Calculated properties

* Lu2MoO6 (#13), temperature: 300: Boltzmann equation in PET-MAD, on a structure that the potential relaxed and DFT didn't proportion of lattice thermal conductivity due to interband phonon tunnelling at room temperature (Boltzmann transport, machine-learned interatomic potential) 13.64 %, relative contribution of four-phonon processes to the scattering of heat-carrying modes at room temperature, from the Boltzmann transport equation with a machine-learned potential 3.8 %, phonon mean free path at 50% cumulative lattice thermal conductivity at room temperature (BTE, machine-learning potential) 32.3 nm, MLIP lattice thermal conductivity in the a direction at room temperature from the phonon BTE 3.03 W/m·K, MLIP-BTE κl ∥ b at room temperature 3.52 W/m·K, c-axis lattice thermal conductivity at room temperature from the Boltzmann transport equation with a machine-learned potential 3.54 W/m·K
* Ga8Bi3Sb5 (#81): r2SCAN+rVV10 shear modulus 31 GPa, E-modulus 77 GPa